Calculated properties

At the SCAN level, Ti3Nb3Si4 in Amm2 shows a mean density of states in a window of roughly ±0.2 eV centred on E_F of 0.363 states/eV per atom.